Computed values

DFT-PBEsol run on K2NaAlF6 (No. 225), +1% (111) biaxial strain finished: lowest optical phonon frequency at Γ (imaginary shown as negative) = 29.18 cm^-1, ⟨ε∞⟩ = 2.016, mean long-wavelength refractive index = 1.420, birefringence Δn (ne − no) = 0.000; vs experiment: unstrained K2NaAlF6 (elpasolite, Fm-3m): refractive index 1.376 (at 589 nm)
GFN1-xTB (tight binding) run on NbW2MoS8 (No. 25) finished: lowest optical phonon frequency at Γ (imaginary shown as negative) = 19.62 cm^-1
PET-OMat-S (machine-learned potential) run on FeCoPt (No. 156) finished: lowest optical phonon frequency at Γ (imaginary shown as negative) = 67.48 cm^-1
DFT (LDA) run on ordered HgSe0.5Te0.5 (No. 115) finished: lowest optical phonon frequency at Γ (imaginary shown as negative) = 16.62 cm^-1
GFN1-xTB (tight binding) run on B2NP (No. 35), at p = 6 GPa finished: lowest optical phonon frequency at Γ (imaginary shown as negative) = -181.0 cm^-1
SevenNet-0+D3(BJ) (machine-learned potential) run on NaBeSb (P63/mmc), -0.8% biaxial strain in the (0001) plane finished: lowest optical phonon frequency at Γ (imaginary shown as negative) = 38.83 cm^-1
DFT (LDA) run on SnCdO2 (No. 99) finished: lowest optical phonon frequency at Γ (imaginary shown as negative) = 115.1 cm^-1
PET-MAD-S 1.6 (machine-learned potential) run on ordered Sn0.25Si0.75 (No. 42), shear strain of +1.8% between the [100] and [001] directions finished: lowest optical phonon frequency at Γ (imaginary shown as negative) = 111.8 cm^-1
MACE-MPA-0 (machine-learned potential) run on K3LiCr2O8 (P-3m1) finished: lowest optical phonon frequency at Γ (imaginary shown as negative) = -43.28 cm^-1
DFT-r2SCAN run on HfN (No. 194), +1.2% uniaxial strain parallel to [0001] finished: lowest optical phonon frequency at Γ (imaginary shown as negative) = 124.8 cm^-1
DFT (LDA) run on Mn2FeCo (No. 47) finished: lowest optical phonon frequency at Γ (imaginary shown as negative) = 137.7 cm^-1
MACE-MPA-0 (machine-learned potential) run on TiSiO4 (P-6m2) finished: lowest optical phonon frequency at Γ (imaginary shown as negative) = -63.73 cm^-1